Simulation summary

[DFT (PBEsol)] monoclinic Nb₄As₃P (space group C2): volume = 16.7 Å³ per atom